Cr2CN (P-6m2, #187) was studied in PBEsol+DMFT, where its largest lasting moment of a d shell in the paramagnet equals 0.226 μB, its largest instantaneous moment of a d shell equals 1.886 μB and its mass enhancement of the quasiparticles equals 1.348. Co6NiTa2Si2 (P3m1) was studied in PBEsol+DMFT, where its largest lasting moment of a d shell in the paramagnet equals 0.324 μB, its largest instantaneous moment of a d shell equals 1.459 μB and its mass enhancement of the quasiparticles equals 1.391. Within PBEsol+DMFT, LiIrNiGa (F-43m) (on the lattice of MgIrNiGa) is found to have a largest lasting moment of a d shell in the paramagnet of 0.126 μB, a largest instantaneous moment of a d shell of 1.003 μB and a mass enhancement of the quasiparticles of 1.377. ZrMo3Se8 (R-3m, #166) was studied in PBEsol+DMFT, where its largest lasting moment of a d shell in the paramagnet equals 0.310 μB, its largest instantaneous moment of a d shell equals 1.836 μB and its mass enhancement of the quasiparticles equals 1.218. MoRuIrO6 (P-3m1) (at 2 GPa) was studied in PBEsol+DMFT, where its largest lasting moment of a d shell in the paramagnet equals 1.846 μB and its largest instantaneous moment of a d shell equals 2.178 μB. Within PBEsol+DMFT, TiCr2Ag9 (P4/mmm, #123) (in the TiCr2Pt9 lattice) is found to have a largest lasting moment of a d shell in the paramagnet of 4.498 μB and a largest instantaneous moment of a d shell of 4.556 μB. Within PBEsol+DMFT, MoSi4C5 (R3m, #160) is found to have a largest lasting moment of a d shell in the paramagnet of 0.111 μB, a largest instantaneous moment of a d shell of 1.741 μB and a mass enhancement of the quasiparticles of 1.123. MnOF (P41212) was studied in PBEsol+DMFT (remark: not the ground state), where its largest lasting moment of a d shell in the paramagnet equals 3.933 μB and its largest instantaneous moment of a d shell equals 4.004 μB.